Calculated properties

r2SCAN+rVV10 predicts that the reaction SiMe3(NMe2) → SiMe3* + NMe2* (dissociative adsorption) on clean (1̄11) facet of monoclinic HfO₂ (1.31 nm² surface cell) has a Bader charge of the reacting Hf atom at the transition state of 2.71 e, a Bader charge of the reacting O atom at the transition state of -1.47 e, a Bader charge of the reacting Si atom at the transition state of 3.00 e and a Bader charge of the reacting N atom at the transition state of -1.31 e. r2SCAN+rVV10 predicts that the ligand transfer F* + SiCl2(CH3)2 → Cl* + SiFCl(CH3)2, which hands Cl to the added Hf atom (originally bonded to 6 F) on HfF₄(100) with an extra HfF₄ formula unit (1.52 nm² surface cell) has a Bader charge of the reacting Hf atom at the transition state of 2.86 e, a Bader charge of the reacting F atom at the transition state of -0.80 e, a Bader charge of the reacting Si atom at the transition state of 2.93 e and a Bader charge of the reacting Cl atom at the transition state of -0.66 e. r2SCAN+rVV10 predicts that the reaction O-Hf(OEt)3* → O-HfH(OEt)2* + MeCH=O (β-hydride elimination; following O-H* + Hf(OEt)4 → O-Hf(OEt)3* + EtOH; the grafted Hf is bonded to one O and one OH of the surface) on α-cristobalite SiO₂(101) with 4.9 single Si-OH groups per nm² (1.63 nm² surface cell) (remark: the saddle may be that of another motion) has a Bader charge of the reacting Hf atom at the transition state of 2.63 e, a Bader charge of the reacting C atom at the transition state of 1.00 e, a Bader charge of the reacting O atom at the transition state of -1.24 e and a Bader charge of the reacting H atom at the transition state of -0.59 e. r2SCAN+rVV10 predicts that the reaction HfI4 → HfI3* + I* at a full inhibitor layer of (dimethylamino)trimethylsilane (bound by SiMe3(NMe2) → SiC5H14N* + ½ H2; 2.0 per nm²) on clean (110) surface of tungsten (1.48 nm² supercell) (remark: the inhibitors move aside, over an unknown barrier) has a Bader charge of the reacting Hf atom at the transition state of 1.47 e and a Bader charge of the reacting I atom at the transition state of -0.46 e.